First-principles data

At the r2SCAN level, an O vacancy near the interface of Al₂O₃/SiO₂ on the Si(001) substrate (lower Si(001)/a-SiO₂ interface (interface 4), 1.4 Å into the a-SiO₂, site bonded to 2 Si) (remark: one site in one model; shallow levels aren't counted) shows a defect charge stable across the Si bandgap of 0.00 e.
According to ωB97X-D3(BJ), the gas-phase reaction of Co(CO)₃ with Cl₂ giving the oxidative-addition product CoCl₂(CO)₃ (remark: the path may end in a higher isomer of the product) has a Cl–Cl distance of the broken bond in the product of 4.36 Å, a product-state Cl–Cl bond order from Mayer analysis (bond broken in the reaction) of 0.03, a r_Co–Cl (new bond, product geometry) of 2.21 Å, a Mayer bond order of the new Co-Cl bond in the product of 0.93 and a Hirshfeld charge on Co in the product of 0.09 e.
According to DD-r2SCAN, a sodium–germanium defect pair (Naᵢ–Ge_Si) in alpha-quartz SiO₂ in P3₂21 (net spin moment: 1 μB for charge 0, 0 μB for charge -1, metastable defect configuration for charge 0) (remark: it has rearranged away from the named sites; one charge is never the lowest (negative U); such values missed their lab check) has a FWHM at 0 K of the luminescence from electron capture by a centre of charge 0 of 0.67 eV and a full width at half maximum of the emission band at 0 K for hole capture at charge -1 of 0.63 eV.
At the rev-vdW-DF2 level, the reaction HfHCpN* → HfCpN* + H* on Hf/N-terminated HfN(100) (remark: this method puts whole depositions too far uphill) shows a reaction energy E_rxn, non-interacting separate adsorbates of 0.89 eV.
At the LAK on r2SCAN geometries level, an O atom (bonded to 1 Ga and 2 Zn; 2.71 Å from the defect) at an O vacancy with one H 3.1 Å away (charge -1; as H on metal; the missing O was bonded to 1 In, 1 Ga and 2 Zn; the metals nearest to the vacant site are In at 1.7 Å, In at 2.1 Å, Zn at 2.2 Å, Ga at 2.7 Å and Zn at 3.2 Å) in a-In–Ga–Zn–O with cation ratio In:Ga:Zn = 1:1:2 (remark: such values missed their lab check; a learned potential made the glass; metals trap two of the electrons, and in HSE06 such forms are almost never as stable as charge +1; includes a lasting rearrangement of the glass) shows a ¹⁷O quadrupolar coupling constant C_Q of 5.06 MHz.
At the harmonic transition-state theory on optB88-vdW//rev-vdW-DF2 level, CH₃CH(CH₃)OH* → CH₃CH(CH₂)OH* + H* on Ir(111) at an hfac precoverage of 1.9 nm⁻² (1.61 nm² cell, hfac: hexafluoroacetylacetonate) (remark: the same calculation in rev-vdW-DF2 missed its lab check on clean surfaces' barriers; any barrier to entering the layer is left out; may be too fast, as any rise to the separated fragments isn't counted) shows a log10(reaction probability per collision from the gas) at 300 °C, site blocking by the layer ignored of -1.3.
According to PBEsol ΔSCF on r2SCAN+rVV10 geometries, a surface Zr atom (bonded to 6 O, and to Se of the adsorbate; 0.8 Å below the adsorbate-free surface's top heavy atom; one of 2 alike) beside reacted H2Se (split into HSe (on Zr) and H (on O)) on bare monoclinic ZrO2(-111) (coverage 0.75 per nm²) (remark: its lab check passed, but had no case like this; its calibration, in a metal, may not carry over; other products may be lower; less sure for a transition metal in a compound) has a Zr 3d5/2 binding energy (referenced to the vacuum level of the adsorbate-free surface, calibrated to one measured line) of 186.20 eV.
At the r2SCAN level, a Ga atom (bonded to 4 O; 3.54 Å from the defect) at interstitial H (charge +1; as a hydroxyl; nearest metals Ga at 2.3 Å, In at 2.5 Å, Zn at 2.5 Å, In at 2.8 Å and In at 3.4 Å) in amorphous InGaZnO4 (remark: not checked against measurements; a learned potential made the glass; includes a lasting rearrangement of the glass; without the cell's charged background, about 0.2 eV higher per unit of positive charge; with the core hole its sign may differ) shows an initial-state ΔBE(Ga 1s) vs. the Ga mean in the defect-free film of -0.03 eV and an initial-state contribution to the Ga 1s binding energy shift, referenced to the same atom with no defect present of -0.11 eV.
At the LAK on r2SCAN geometries level, α-phase Ga₂O₃ (R-3c) where W occupies 1.56% of the Ga sites, dopant density 6.5 × 10²⁰ cm⁻³ (neutral dopants in a periodic supercell, undoped r2SCAN lattice parameters, without SOC) (remark: not checked against measurements) shows an average energy of the spin-minority W d-derived level within the conduction band, referenced to the valence-band maximum of 6.73 eV, a lowest energy of the minority-spin W d-like level lying in the conduction band, measured from the valence-band maximum of 6.54 eV, a top of the spin-minority W d states lying in the conduction band relative to the valence band maximum of 6.95 eV, an occupation of the minority-spin W d state in the CB of 0.0 % and a W character of the minority-spin W d resonance in the conduction band of 55 %.
According to optB86b-vdW on r2SCAN geometries, Sc migration by the vacancy mechanism in Ag in Fm-3m (on Ag's site, paired with a vacancy of Ag) (remark: the same calculation in r2SCAN missed its lab check on differences between solutes) has a diffusion activation energy at the equilibrium vacancy concentration of 1.59 eV and an E_a for diffusion at constant c_v of 0.65 eV.
At the ωB97X-D3(BJ) level, gaseous Rh(iPr-amd)(C2H4)⁻ (doublet, anion of: (N,N'-diisopropylacetamidinato)(ethylene)rhodium) shows a zero-point vibrational energy (ZPVE) of 8.049 eV.
According to optB88-vdW on rev-vdW-DF2 geometries, an ordered monolayer of the sulfonic acid C4H10O3S (R-SO3H → RSO3* + ½ H2, R = butyl) on bare Ta(110) (4.35 molecules per nm², 1 per cell) (remark: not checked against measurements) has an energy change per molecule on reaction of the gas with the uncoated surface (negative if energy is released) of -2.99 eV.
At the ωB97M-V//ωB97X-D3(BJ) level, the gas-phase dissociation MoCl5(OSiMe3)⁻ → MoCl5⁻ + OSiMe3 (remark: not checked against measurements; far from the other functionals) shows a 0 K dissociation energy of 2.68 eV.
According to HSE06, aluminum substituting for zirconium near the interface of amorphous ZrO₂ on amorphous Al₂O₃ (4.7 Å from interface 1 in a-ZrO₂, coordinated by 6 O) (remark: one site in one model) has an integrated spin density in charge state -1 of 0.00 μB, a minimum bond length at the Al atom (Al–O bond), charge state -1 of 1.857 Å and an IAO partial charge on Al (charge state -1) of 1.18 e.
According to ωB97M-V/SMD//B3LYP-D4, the aqueous oxidation of the Si-Si bond of SiF3-SiH2CH3 (a cluster model of carbon-doped silicon) by H2O2 (1 M etchant, +3 explicit H2O, multi-step oxidation) (remark: this method missed its lab check) has an electronic part (gas phase) of the Gibbs activation barrier at 25 °C of -10.2 kJ/mol, a ΔΔG‡_solv (continuum model, 25 °C) of 20.4 kJ/mol, a zero-point vibrational energy (ZPVE) contribution to the Gibbs energy of activation at 25 °C of 3.6 kJ/mol, a thermal enthalpy correction to ΔG‡ (excluding ZPE) at 25 °C of -3.1 kJ/mol and an entropy term (-TΔS) of the free energy barrier at 25 °C of 60.4 kJ/mol.
At the r2SCAN level, an As vacancy near the interface of pseudomorphic Al0.25Ga0.75As on GaAs(001) (5.0 Å into the Al0.25Ga0.75As from interface 1, at a site bonded to 1 Al + 3 Ga) (remark: one site in one model; a metastable level in HSE06; includes a wider rearrangement of the stack; the same calculation in HSE06 missed its lab check) shows a thermodynamic charge-state transition energy (+1/0) from the valence band top of GaAs of 0.45 eV and a thermodynamic charge-state transition energy (0/-1) from the valence band top of GaAs of 0.43 eV.
According to binary-encounter-Bethe (BEB) theory on G0W0 levels//ωB97X-D3(BJ), gaseous Ru(dmbd) (name: (2,3-dimethylbutadiene)ruthenium) (remark: not checked against measurements) has a Maxwellian electron-impact ionization rate coefficient at T_e = 2 eV of 2.8e-15 m³/s, a Maxwellian electron-impact ionization rate coefficient at T_e = 3 eV of 1.3e-14 m³/s, a Maxwellian electron-impact ionization rate coefficient at T_e = 5 eV of 5.8e-14 m³/s and a Maxwellian electron-impact ionization rate coefficient at T_e = 10 eV of 2.3e-13 m³/s.
At the PBEsol (partly with r2SCAN force constants) + T-matrix and Boltzmann transport level, interstitial nickel (Niᵢ) in wurtzite GaN (neutral defects, 1 × 10²⁰ cm⁻³, directionally averaged) (remark: the same calculation in r2SCAN missed its lab check; rough, as an atom is too loosely held to be harmonic) shows a lattice thermal conductivity κ_L at 200 K of 86.9 W/(m K), a lattice thermal conductivity κ_L at 400 K of 62.6 W/(m K) and a lattice thermal conductivity κ_L at 600 K of 48.9 W/(m K).
At the PBEsol on HSE06 geometries level, a gallium–carbon defect pair (Ga_Al–C_N) in wurtzite AlN in P6₃mc (0 charge state, S = 1/2, symmetry close to C1) shows a total aluminum spin population of 0.13 electrons, a total carbon spin population of 0.53 electrons, a total gallium spin population of 0.00 electrons and a total nitrogen spin population of 0.34 electrons.
At the PBEsol on HSE06 geometries level, a hydrogen–lanthanum defect pair (Hᵢ–La_Hf) in ZrHfO₄ in Pc (polar orthorhombic phase, Hf and Zr in alternate (001) planes, charge -1, spin 1/2, about C1 symmetry, nucleus: O with 2 Zr at 2.11 to 2.30 Å and 2 Hf at 2.13 to 2.20 Å, 2.3 Å from the atom with the most spin) (remark: this charge is never the stable one) shows an a_iso(¹⁷O) of -5.17 MHz, an electron–nuclear dipolar coupling constant T for ¹⁷O (A∥ = A_iso + 2T) of -2.94 MHz, a ¹⁷O C_Q of -1.15 MHz and a net unpaired spin inside the atomic Voronoi polyhedron of 0.030 electrons.
At the harmonic transition-state theory on rev-vdW-DF2 level, the reaction HCHO* → CH2* + O* on Si/Ti-terminated Ti5Si3(0001) (remark: this method missed its lab check on barriers; the program warned about an electronic state) shows a log₁₀ of the forward rate constant k_f (s⁻¹) at 200 °C of 7.8, a log₁₀ of the forward rate constant k_f (s⁻¹) at 300 °C of 8.8, a log₁₀ of the forward rate constant k_f (s⁻¹) at 400 °C of 9.4 and a log10 of the reactive sticking probability at 300 °C of 0.0.
According to r2SCAN, an O atom (bonded to 4 In; 2.80 Å from the defect) at an O vacancy (charge +2; the missing O was bonded to 3 In; nearest metals In at 2.0 Å, In at 2.1 Å, In at 2.2 Å, In at 3.4 Å and In at 3.6 Å) in non-crystalline In₂O₃ (remark: not checked against measurements; a learned potential made the glass; without the cell's charged background, about 0.2 eV higher per unit of positive charge; with the core hole its sign may differ) has an initial-state ΔBE(O 1s) vs. the O mean in the defect-free film of 0.33 eV and an initial-state contribution to the O 1s binding energy shift, referenced to the same atom with no defect present of 0.09 eV.
At the r2SCAN molecular dynamics level, the recoil ejection of SiCl(NH2) from the surface of NH₂/NH-terminated a-Si₃N₄, reconstructed, then dosed with HCl at 3.4 nm⁻² (one run with SiCl(NH₂) recoiling as a unit at an initial 17.62 eV along the outward normal, bound to the surface by 2 Si–N bonds, its Si starting 1.89 Å below the uppermost atom, 1.16 nm² supercell at 0 K) (remark: a learned potential made the glass) shows a net potential-energy increase ΔE_p after 92.47 fs of 11.14 eV, a net potential-energy increase ΔE_p after 110.47 fs of 11.20 eV and a net potential-energy increase ΔE_p after 127.6 fs of 9.61 eV.
At the r2SCAN with HSE06 band edges level, an iridium atom occupying a hafnium lattice site (Ir_Hf) in t-HfO₂ (μ_i = μ_i(pure element) for every species) (remark: not checked against measurements) shows a formation energy (E_F = E_g/2) of 10.57 eV and a ground-state defect charge for E_F − E_V = E_g/2 of -1 e.